Computed values

| Crystal | Space group | Functional | Formation energy [eV per atom] |
|---|---|---|---|
| monoclinic GeIr$_{2}$Se$_{3}$ | P2$_{1}$ | r²SCAN+rVV10 | -0.45 |
| NaLiGa2S4 | I-4 | r²SCAN+rVV10 | -1.14 |
| I-Cu2WS4 | I-42m | r²SCAN+rVV10 | -0.52 |
| tetragonal SrMg$_{3}$Pd | P4/mbm | r²SCAN | -0.29 |